First-principles data

crystal; space group; system; method; remark; result
alpha-alumina; -; defect pair of Cl incorporated on the O sublattice and Mg incorporated on the Al sublattice, charge +1, spin 1/2, about C1 symmetry, nucleus: O with 3 Al at 1.85 to 1.96 Å and 1 Mg at 2.22 Å, 2.65 Å from the atom with the most spin; DD-PBE0 on HSE06 geometries; this charge is never the stable one; "¹⁷O isotropic hyperfine coupling constant -4.86 MHz; anisotropic ¹⁷O hyperfine coupling constant b (A∥ = a + 2b) -4.78 MHz; e²qQ/h for ¹⁷O 2.94 MHz; net unpaired spin inside the atomic Voronoi polyhedron 0.025 electrons"
m-hafnium oxide; -; Tc incorporated on the Hf sublattice, charge -1, spin 1, about C1 symmetry, nucleus: O with 3 Hf at 2.12 to 2.23 Å and 1 Tc at 2.23 Å, 2.23 Å from the atom with the most spin; r2SCAN on HSE06 geometries; in a test radical the isotropic part was over 25% off the all-electron value; "¹⁷O isotropic hyperfine coupling constant -7.95 MHz; anisotropic ¹⁷O hyperfine coupling constant b (A∥ = a + 2b) -2.07 MHz"
HZO (HfZrO₄); Pc, monoclinic; Ag incorporated on the Hf sublattice, polar orthorhombic phase, Hf and Zr in alternate (001) planes, charge 0, spin 1/2, about C1 symmetry, nucleus: O with 2 Zr at 2.09 to 2.10 Å, 1 O at 2.20 Å, 1 Ag at 2.53 Å and 1 Hf at 2.69 Å, with the most spin; DD-PBE0 on HSE06 geometries; -; "¹⁷O isotropic hyperfine coupling constant -38.5 MHz; anisotropic ¹⁷O hyperfine coupling constant b (A∥ = a + 2b) -89.9 MHz; e²qQ/h for ¹⁷O -9.67 MHz; net unpaired spin inside the atomic Voronoi polyhedron 0.557 electrons"
monoclinic ZrO2; P21/c; Ga on Zr's site next to a vacancy of O, charge +2, spin 1/2, on the O site with 3 Zr at a mean 2.09 Å, about C1 symmetry, nucleus: O with 3 Zr at 2.02 to 2.26 Å, 2.54 Å from the atom with the most spin; PBEsol on HSE06 geometries; -; "¹⁷O isotropic hyperfine coupling constant -13.6 MHz; anisotropic ¹⁷O hyperfine coupling constant b (A∥ = a + 2b) -18.4 MHz; e²qQ/h for ¹⁷O -1.87 MHz; net unpaired spin inside the atomic Voronoi polyhedron 0.116 electrons"
β-Ga2O3; C2/m; S on O's site next to a vacancy of O, charge +1, spin 1/2, on the O site with 3 Ga at a mean 1.91 Å and the O site with 3 Ga at a mean 1.91 Å, about C1 symmetry, nucleus: O with 3 Ga at 1.84 to 1.95 Å, 1.85 Å from the atom with the most spin; HSE06; this charge is never the stable one; "¹⁷O isotropic hyperfine coupling constant -31.0 MHz; anisotropic ¹⁷O hyperfine coupling constant b (A∥ = a + 2b) -6.92 MHz; e²qQ/h for ¹⁷O 6.65 MHz; η_Q 0.12; net unpaired spin inside the atomic Voronoi polyhedron 0.042 electrons; atomic s spin population ρ_s (PAW sphere) 0.004 electrons"
cubic yttrium oxide; -; Al incorporated on the Y sublattice, charge +1, spin 1/2, on the Y site with 6 O at a mean 2.28 Å, about C1 symmetry, nucleus: O with 4 Y at 2.23 to 2.36 Å, 2.76 Å from the atom with the most spin; PBEsol on HSE06 geometries; -; "¹⁷O isotropic hyperfine coupling constant -9.60 MHz; anisotropic ¹⁷O hyperfine coupling constant b (A∥ = a + 2b) -15.9 MHz; e²qQ/h for ¹⁷O 1.26 MHz; net unpaired spin inside the atomic Voronoi polyhedron 0.103 electrons"
alpha-quartz silica; P3₂21, trigonal; defect pair of Sn incorporated on the Si sublattice and a Cu interstitial, charge +2, spin 1/2, about C1 symmetry, nucleus: O with 2 Si at 1.68 Å and 1 Cu at 1.91 Å, 1.91 Å from the atom with the most spin; DD-PBE0 on HSE06 geometries; -; "¹⁷O isotropic hyperfine coupling constant -29.2 MHz; anisotropic ¹⁷O hyperfine coupling constant b (A∥ = a + 2b) -7.32 MHz; e²qQ/h for ¹⁷O 5.15 MHz; net unpaired spin inside the atomic Voronoi polyhedron 0.034 electrons"
rutile titanium dioxide; -; Ru incorporated on the Ti sublattice, charge +3, spin 1/2, about Cs symmetry, nucleus: O with 3 Ti at 1.93 to 2.03 Å, 3.56 Å from the atom with the most spin, mean of 2 alike; HSE06; -; "¹⁷O isotropic hyperfine coupling constant -1.28 MHz; anisotropic ¹⁷O hyperfine coupling constant b (A∥ = a + 2b) -1.67 MHz; e²qQ/h for ¹⁷O -1.52 MHz; η_Q 0.84; net unpaired spin inside the atomic Voronoi polyhedron 0.008 electrons; p-orbital spin population in the atom's PAW sphere 0.007 electrons"
periclase (magnesium oxide); -; defect pair of Ti incorporated on the Mg sublattice and a H interstitial, charge 0, spin 1/2, about Cs symmetry, nucleus: O with 6 Mg at 2.03 to 2.19 Å and 1 H at 2.04 Å, 3.65 Å from the atom with the most spin; HSE06; -; "¹⁷O isotropic hyperfine coupling constant 5.82 MHz; anisotropic ¹⁷O hyperfine coupling constant b (A∥ = a + 2b) 0.85 MHz; e²qQ/h for ¹⁷O 0.93 MHz; η_Q 0.07; net unpaired spin inside the atomic Voronoi polyhedron -0.006 electrons; atomic s spin population ρ_s (PAW sphere) -0.001 electrons"